crystal	case	method	remark	net Co GPC at 300 °C [atoms/nm²]	net Si GPC at 300 °C [atoms/nm²]
CoSi deposition on CoSi(100) (Co/Si termination) by thermal ALD cycles of CoCl₂(tmeda)–SiH₄–H₂	doses: 10 Pa for 2 s then 100 Pa for 10 s then 100 Pa for 10 s, with 5 s purges, tmeda: tetramethylethylenediamine	a mean-field microkinetic model on rev-vdW-DF2 (worse than guessing on published processes)	this model missed its lab check; growth from the precursor alone may be false; the precursor already loosens a ligand as it lands; the model has no sink for the precursor's carbon, so any that stays limits growth; some by-products' volatility is assumed; self-limited growth, off the film's composition; the amount may depend on the film's assumed reach	16	32
thermal ALD of CoSi2 on Si-terminated CoSi2(111) from Co(acac)3, then Si3H8	doses: 10 Pa for 2 s then 100 Pa for 10 s, with 5 s purges, acac: acetylacetonate	a mean-field microkinetic model on rev-vdW-DF2 (worse than guessing on published processes)	this model missed its lab check; growth from the precursor alone may be false; the model has no sink for the precursor's carbon, so any that stays limits growth; no growth of CoSi2, with solid C favoured; that may be false, as this functional puts deposition too far uphill; not yet steady	0.00	0.00